Formula & Space group & Case & Method & Remark & Result \\
\hline
SiH3(NMe2) adsorbed on bare zinc-blende ZnS(110) & - & molecular adsorbate, areal density 0.82 nm⁻² & RPBE-D3//r2SCAN+rVV10 & the same calculation in r2SCAN+rVV10 missed its lab check & energy of adsorption, negative when adsorption is favorable -0.90 eV \\
gas-phase protolysis Ni(tmeda)ClF + HF → Ni(tmeda)F2 + HCl & - & tmeda: tetramethylethylenediamine & ωB97X-D3(BJ) & - & reaction entropy change ΔS at 298 K and a pressure of 1 bar 3.0 J/(mol K); reaction zero-point energy change ΔE_ZPE -6.1 kJ mol⁻¹ \\
reactant complex of the gas-phase ligand exchange Mo((CH3)3CN)2(N(CH3)2)2 + SiH2Cl2 → MoH((CH3)3CN)2(N(CH3)2) + SiHCl2N(CH3)2 & - & singlet state & PW6B95-D3(BJ)//ωB97X-D3(BJ) & not checked against measurements & ΔH(298 K) relative to separated reactants -39.7 kJ mol⁻¹ \\
amorphous 5:1:6 indium-gallium-zinc oxide & - & Zn atom (bonded to 3 O and 1 H; to 4 O without the defect; 1.92 Å from the defect) at an O vacancy holding two H (charge 0; as two H on metals; the missing O was bonded to 4 Zn; nearest metals Zn at 1.9 Å, Zn at 1.9 Å, Zn at 1.9 Å, Zn at 2.2 Å and Ga at 3.5 Å) & LAK on r2SCAN geometries & such values missed their lab check; a learned potential made the glass & C_Q (e²qQ/h) of ⁶⁷Zn 28.3 MHz \\
an extra Sb atom in hydrogenated amorphous silicon, with 10% H & - & charge +1, mean over cells & r2SCAN meta-GGA & not checked against measurements; a learned potential made the glass; a saddle is unconfirmed; a lower path may be missing; the glass settles at the lowest site, which raises the barrier & barrier to diffuse 10 Å from its lowest-energy site 3.25 eV \\
amorphous 1:4:1 indium-gallium-zinc oxide & - & O atom (bonded to 1 In and 2 Ga; 3.35 Å from the defect) at an O vacancy holding one H (charge +1; as H on metal; the missing O was bonded to 3 Ga; nearest metals Ga at 1.7 Å, Ga at 1.9 Å, Ga at 2.4 Å, Ga at 3.6 Å and Ga at 3.8 Å) & r2SCAN meta-GGA & such values missed their lab check; a learned potential made the glass & ¹⁷O C_Q 4.44 MHz; asymmetry parameter η of the electric field gradient tensor 0.50 \\
dititanium nitride & P4_2/mnm & In at an interstitial site (In_i) & r2SCAN meta-GGA & - & In site moment, m(In) 0 Bohr magnetons; Ω_rel 18.6 Å3; minimum In-Ti distance 2.41 angstrom; minimum In-N distance 2.68 angstrom \\
YCoGe2 & Cmcm & J ⟂ [100] within the (001) surface plane, single crystal, Fuchs-Sondheimer-type diffuse surfaces with p = 0 & r2SCAN + a Boltzmann size-effect model & not checked against measurements; its bulk resistivity comes from a calculation that missed its lab check & electrical resistivity at T = 295 K for a square cross-section interconnect line with 5 nm width 164 μΩ·cm; electrical resistivity at T = 295 K for a square cross-section interconnect line with 10 nm width 108 μΩ·cm; electrical resistivity at T = 295 K for a square cross-section interconnect line with 20 nm width 80.7 μΩ·cm \\
clean Si(001)-2×1 & - & band of the symmetric Si-Cl stretch of Cl bonded to Si (mixed with the Ge-Si stretch of Si bonded to three Cl and Ge; the higher in wavenumber of 2 such; one mode per cell) at the reacting site after the step SiHCl3(g) → SiCl3* + H* (at the two atoms of one dimer (bare Si and bare Ge)), 2.4 nm² cell & r2SCAN+rVV10 & the product may have lower forms & harmonic frequency 511 1/cm; harmonic frequency with H replaced by D 511 1/cm \\
W(CH3)6* → W(CH2)(CH3)5* + H* on Si-terminated tetragonal WSi2(112) with 7.2 H/nm² preadsorbed & - & periodic surface cell of 1.24 square nanometres & r2SCAN+rVV10//rev-vdW-DF2 & the same calculation in rev-vdW-DF2 missed its lab check on clean surfaces' barriers; only an estimate, as no saddle converged & activation energy from the adsorbed reactant 0.74 eV \\
bare AlN(10-10) & - & Sn atom (in C4H12N2Sn; bonded to 2 N, and to N of the surface) of reacted Sn(NMe2)4 (split into C4H12N2Sn (on Al and N), C2H6N (on Al and N) and C2H6N (on Al)), coverage 0.59 per nm² & r2SCAN on r2SCAN+rVV10 geometries & other products may be lower & Q_Bader of Sn (ground state) 1.16 e; Bader charge of Sn with the core hole (hole charge included) 1.46 e; extra electrons in the adsorbate's Bader volumes with the core hole relative to the ground state (overestimate of charge transfer) 0.29 \\
α-quartz silicon dioxide & - & N–F defect pair (N_O–F_i), spin-polarized, total moment 1 μB at charge state +1 and 0 μB at charge state 0 & HSE06 hybrid DFT & such energies were too low in their lab check & vertical luminescence energy for conduction-band electron capture, initial defect charge +1 4.52 eV; vertical absorption energy for exciting an electron from the defect at charge 0 to the conduction band 7.54 eV; vertical emission energy for radiative capture of a hole by the defect in charge state 0 0.29 eV; vertical optical transition energy for hole ionization at q = +1 3.30 eV \\
gas-phase dissociative electron attachment e⁻ + Te(NH2)(NEt2) → Te(NEt2)⁻ + NH2 & - & - & PBE0-D3(BJ)//ωB97X-D3(BJ) & not checked against measurements & thermochemical reaction threshold ΔE(0 K) 0.53 eV \\
4H-carborundum & - & P–P defect pair (P_C–P_Si), 4H polytype, charge +1, spin 1/2, on the hexagonal site of C and the quasi-cubic site of Si, about Cs symmetry, nucleus: Si with 4 C at 1.87 to 1.91 Å, 3.11 Å from the atom with the most spin, mean of 2 alike & r2SCAN on HSE06 geometries & this charge is never the stable one & site spin magnetisation (Voronoi-cell integration) 0.013 electrons \\
(111) face of bare gold & - & ordered monolayer of the alkyne C6H10 (R-C≡CH → RCC* + ½ H2, R = butyl), 3.92 molecules/nm², 2 per cell & BEEF-vdW on rev-vdW-DF2 geometries & not checked against measurements; without the herringbone reconstruction & monolayer formation energy per molecule from the uncoated substrate and the vapor (negative values favorable) 0.43 eV; surface work function prior to functionalisation 5.39 eV \\
the aqueous equilibrium [NbO(OH)3(H2O)2] + Br⁻ + H⁺ ⇌ [NbOBr(OH)2(H2O)2] + H2O & - & - & PBE0-D3(BJ)/SMD//B3LYP-D4 with 12 explicit outer waters & not checked against measurements, and ωB97M-V/SMD's mean absolute error on binding constants is 2.5 log units & common logarithm of the reaction equilibrium constant at 25 °C -1.0 \\
amorphous 2:3:1 indium-gallium-zinc oxide & - & O atom (bonded to 3 Ga and 1 Zn; to 2 Ga and 1 Zn without the defect; 3.14 Å from the defect) at an O vacancy holding one H (charge -1; as H on metal; the missing O was bonded to 1 In, 2 Ga and 1 Zn; nearest metals Zn at 1.6 Å, Ga at 2.0 Å, Ga at 2.1 Å, In at 2.5 Å and Ga at 2.9 Å) & HSE06 on r2SCAN geometries & such values missed their lab check; a learned potential made the glass; it may ionize in a larger cell; metals trap two of the electrons, and in HSE06 such forms are almost never as stable as charge +1 & ¹⁷O C_Q -2.71 MHz \\
zincblende gallium(III) phosphide & - & Rh at the Ga position (Rh_Ga) & r2SCAN with HSE06 band edges & - & minimum stable charge state -2 e \\
Ru thermal ALD on Ru(10-15) with Ru(dmpd)2 as precursor and N2H4 as co-reactant & - & doses: 10 Pa for 2 s then 100 Pa for 10 s, with 5 s purges, dmpd: 2,4-dimethylpentadienyl & a mean-field microkinetic model on r2SCAN+rVV10//rev-vdW-DF2 (worse than guessing on published processes) & this model missed its lab check; every site acts as a step edge in the model; the precursor already loosens a ligand as it lands; the model has no sink for the precursor's carbon, so any that stays limits growth; no growth of Ru, with solid C favoured; that may be false, as this functional puts deposition too far uphill; not yet steady & net per-cycle Ru growth at 100 °C 0.018 atoms/nm² \\
H3O⁺-assisted cleavage of the Si–O bond by H3PO4 in water for the Si(OH)F2-OSiH3 cluster model of SiO2 & - & associative mechanism, 3 additional explicit waters, preformed etchant complex at 1 mol/L & ωB97M-V/C-PCM//B3LYP-D4 & this method missed its lab check; the change with temperature is unreliable & log10(k_Eyring/s⁻¹) per bond at 80 °C with 1 mol/L pre-associated etchant -1.0; log10(k_Eyring/s⁻¹) per bond at 160 °C with 1 mol/L pre-associated etchant -0.5 \\
bixbyite indium sesquioxide & - & Ga–N defect pair (Ga_In–N_O), charge +3, spin 1, on the In site with 6 O at a mean 2.19 Å, about C1 symmetry, nucleus: In with 6 O at 2.09 to 2.44 Å, 3.3 Å from the atom with the most spin & DD-PBE0 on HSE06 geometries & the ground state is unsure; the isotropic part lacks core polarization & Fermi contact hyperfine parameter a of ¹¹⁵In 12.8 MHz; axial hyperfine parameter b for indium-115 (with A∥ = a + 2b) 3.16 MHz \\
Ge(100)-(2×1), with one SH and one H on each dimer, and every SH on the same side of the row & - & band of the umbrella of CH3 bonded to Si (3 modes per cell) at the reacting site after the step S-H* + SiMe3(NMe2) → S-SiMe3* + HNMe2, 1.3 nm² cell & r2SCAN+rVV10 & not checked against measurements; the product may have lower forms & IR intensity per cell with the field normal to the surface 16 km/mol \\
wurtzite GaN & P63mc & Fe on Ga's site next to Zn on Ga's site, charge -1, spin 5/2, about Cs symmetry, nucleus: N with 2 Ga at 1.91 Å, 1 Fe at 1.92 Å and 1 Zn at 2.03 Å, 1.92 Å from the atom with the most spin & r2SCAN on HSE06 geometries & in a test radical the isotropic part was over 25% off the all-electron value & ¹⁴N isotropic hyperfine coupling constant 6.82 MHz; axial part b of the ¹⁴N hyperfine interaction (A∥ = a_iso + 2b) 0.91 MHz \\
TS geometry for migration of atomic nitrogen into the NiAl(110) surface terminated by both Al and Ni & - & adsorbed nitrogen at 5.7 atoms per nm² (4 per cell), only the most loosely bound atom going subsurface, between its most favorable sites on the surface and at most 2.15 Å below it & rev-vdW-DF2 & - & largest shift in a host atom's position caused by all nitrogen atoms in the cell 1.10 angstrom; host-lattice strain energy per cell due to all N atoms 2.83 eV \\